Computed values

TaLaMg2O6(11-20) surface (space group R-3, No. 148), 5.6 Å slab / DFT-PBEsol / average nearest-neighbor distance: 1.932 Å / slab thickness between the outermost nuclei: 5.602 Å / minimum nearest-neighbour distance: 1.866 Å
AlGaAs2(11-20) surface (space group P3m1, No. 156), 4.0 Å slab / DFT-PBEsol / average nearest-neighbor distance: 2.407 Å / slab thickness between the outermost nuclei: 2.486 Å / minimum nearest-neighbour distance: 2.404 Å
Al2SbP(11-20) surface (space group R3m, No. 160), 8.2 Å slab / DFT-PBEsol / average nearest-neighbor distance: 2.427 Å / slab thickness between the outermost nuclei: 7.270 Å / minimum nearest-neighbour distance: 2.339 Å
TiHfO4(100) surface (space group Pmma, No. 51), 7.8 Å slab / DFT-PBEsol / average nearest-neighbor distance: 1.915 Å / slab thickness between the outermost nuclei: 6.420 Å / minimum nearest-neighbour distance: 1.788 Å
MgSnAs2 (space group R3m), (11-20) surface, 8.6 Å film / DFT-PBEsol / average nearest-neighbor distance: 2.553 Å / slab thickness between the outermost nuclei: 7.409 Å / minimum nearest-neighbour distance: 2.488 Å
Bi2ZrSr(11-20) surface (space group R-3m, No. 166), 8.6 Å slab / DFT-PBEsol / average nearest-neighbor distance: 2.986 Å / slab thickness between the outermost nuclei: 7.007 Å / minimum nearest-neighbour distance: 2.840 Å
InNiTh(10-10) surface (space group P-62m, No. 189), 6.3 Å slab / DFT (r2SCAN) / average nearest-neighbor distance: 2.755 Å / slab thickness between the outermost nuclei: 4.951 Å / minimum nearest-neighbour distance: 2.625 Å
HfZrTi2N4 (space group I4/mmm), (100) surface, 11.0 Å film / DFT-PBEsol / average nearest-neighbor distance: 2.136 Å / slab thickness between the outermost nuclei: 8.949 Å / minimum nearest-neighbour distance: 2.035 Å
Cu3Fe(110) surface (space group P4/mmm, No. 123), 7.2 Å slab / DFT-PBE / average nearest-neighbor distance: 2.502 Å / slab thickness between the outermost nuclei: 5.392 Å / minimum nearest-neighbour distance: 2.437 Å
Si2CGe(100) surface (space group Pmn21, No. 31), 6.5 Å slab / DFT-PBEsol / average nearest-neighbor distance: 1.982 Å / slab thickness between the outermost nuclei: 6.372 Å / minimum nearest-neighbour distance: 1.789 Å
InMo3Te3(0001) surface (space group P63/m, No. 176), 11.5 Å slab / DFT-PBE / average nearest-neighbor distance: 2.810 Å / slab thickness between the outermost nuclei: 9.434 Å / minimum nearest-neighbour distance: 2.470 Å
demicheleite-(I) (BiSI), (010) facet, 8.4 Å slab / DFT (r2SCAN) / average nearest-neighbor distance: 2.682 Å / slab thickness between the outermost nuclei: 6.848 Å / minimum nearest-neighbour distance: 2.524 Å